α-GaN, As–vacancy complex (As(N)–V(Ga)), charge -2, spin 1/2, about Cs symmetry, nucleus: Ga with 4 N at 1.87 to 1.97 Å, 3.38 Å from the atom with the most spin, mean of 2 alike
functional: DD-PBE0 on HSE06 geometries
e²qQ/h for ⁶⁹Ga: -25.1 MHz
spin-up minus spin-down electron count in the atom's Voronoi cell: -0.001 electrons

monoclinic Ga₂O₃, O–O complex (Oᵢ–Oᵢ), charge -1, spin 1/2, about Ci symmetry, nucleus: Ga with 6 O at 1.93 to 2.13 Å, 2.6 Å from the atom with the most spin, mean of 2 alike
functional: HSE06
remark: this charge is never the stable one
e²qQ/h for ⁶⁹Ga: 14.7 MHz
η: 0.68
spin-up minus spin-down electron count in the atom's Voronoi cell: -0.002 electrons
site-projected net spin of p character (PAW sphere): -0.001 electrons

InGaZnO₄ (indium gallium zinc oxide) in No. 10, Ga-site vacancy (V(Ga)), Ga and Zn ordered in rows, charge -2, spin 1/2, about Cs symmetry, nucleus: Ga with 5 O at 1.82 to 2.18 Å, 3.92 Å from the atom with the most spin, mean of 2 alike
functional: HSE06
remark: this charge is never the stable one; a lower, rearranged state exists; the state is in doubt
e²qQ/h for ⁶⁹Ga: -15.9 MHz
η: 0.74
spin-up minus spin-down electron count in the atom's Voronoi cell: 0.000 electrons
integrated d spin density inside the atomic PAW sphere: 0.001 electrons